interstitial hydrogen near the interface of SiO2 with Si0.75Ge0.25(110) pseudomorphically strained to Si, 9.5 Å inside the Si0.75Ge0.25 from interface no. 2, bonded to 2 Si for the +1 charge state, to 1 Si for the -1 charge state; HISS (remark: one site in one model; the same calculation in HSE06 missed its lab check); transition level above valence band of Si0.75Ge0.25 (+1/-1) 0.74 eV
S on Si's site near the interface of pseudomorphic Si0.75Ge0.25 on Si(001), Si0.75Ge0.25 side of interface 1, depth 2.1 Å, 4 Si first neighbours; TASK (remark: one site in one model; the same calculation in HSE06 missed its lab check); transition level above valence band of Si0.75Ge0.25 (+2/+1) 0.05 eV; transition level above valence band of Si0.75Ge0.25 (+1/0) 0.64 eV